DFT results

## solid La2(OtBu)2(C5H5)4, hypothetical molecular crystal isostructural with its erbium counterpart, space group P21/c, 2 formula units per primitive cell
rev-vdW-DF2 results
mean La-O bond length: 2.398 Å
mean La-C bond length: 2.846 Å
mean bridged La-La distance: 3.777 Å
shortest intermolecular C-H contact: 2.67 Å
shortest intermolecular C-C contact: 3.30 Å
shortest intermolecular H-H contact: 2.25 Å